First-principles data

SnPtS2Se2 (C2/m), sheet, 2 layers by HSE06+D3 => mean NN distance 2.450 Å, thickness t measured between outermost atomic centres 8.889 Å, average spacing between neighboring layers 5.892 Å